formula, symmetry, case, method, remark, result
Ti5Pt4Pd, P4/mmm, -, r2SCAN+SOC, -, density of electronic states g(E) within roughly 0.4 eV on either side of the Fermi level 1.000 states/eV per atom
Pd3Ag2Sb, P2/m, -, optB88-vdW, -, density of electronic states g(E) within roughly 0.4 eV on either side of the Fermi level 0.388 states/eV per atom
Ti6MnP2, P31m, "Hf substituting for Ti (12-fold site), 1 in 18", DFT (r2SCAN), "doubtful: the cells may differ in a second way, such as a distortion that only some of them made, so their differences needn't come from the stated change", a 6.814 Å; c 3.340 Å; average nearest-neighbor distance at the 12-coordinate dopant site 2.850 Å; relative change in volume per atom 1.708 %
Sc2PbZrO6, R3, "neutral O vacancy (V_O) (site 1 of 2), 30 atoms per supercell", hybrid DFT (HSE06), -, theoretical widest band gap in the vicinity of the Fermi level 1.988 eV; theoretical HOMO-LUMO gap 1.688 eV